reaction Ir(MeCp)(chd)* + O* → Ir(cyclo[CH2CHCHCHCHCH])(MeCp)* + OH* on Ir(111) precovered with 7.4 O per nm², 1.61 nm² cell, chd: 1,3-cyclohexadiene
functional: optB88-vdW//rev-vdW-DF2
remark: the same calculation in rev-vdW-DF2 missed its lab check on clean surfaces' barriers; an adsorbed state may be short-lived; the barrier may be too high, as the path starts above the reactants' lowest state
activation energy E$_{a}$ (reference: reactants adsorbed separately): 0.76 eV

*CH$_{3}$NCCH + *O → *CH$_{2}$NCCH + *OH on Ru(10$\bar{1}$1)
functional: rev-vdW-DF2
remark: this method missed its lab check
activation energy E$_{a}$ (reference: reactants adsorbed separately): 1.63 eV

cyclo[CH(O)CH$_{2}$CH$_{2}$CHCHCH](ads) + O(ads) → cyclo[CH(O)CH$_{2}$CHCHCHCH](ads) + OH(ads) on Mo(110)
functional: r2SCAN+rVV10//rev-vdW-DF2
remark: the same calculation in rev-vdW-DF2 missed its lab check
activation energy E$_{a}$ (reference: reactants adsorbed separately): 1.48 eV

*Rh(CH$_{2}$CHCH$_{2}$)$_{2}$ + *O → *Rh(CH$_{2}$CHCH$_{2}$)(CH$_{2}$CHCH) + *OH on Rh(211)
functional: r2SCAN+rVV10//rev-vdW-DF2
remark: the same calculation in rev-vdW-DF2 missed its lab check; the slab's lower magnetic state isn't used
activation energy E$_{a}$ (reference: reactants adsorbed separately): 1.45 eV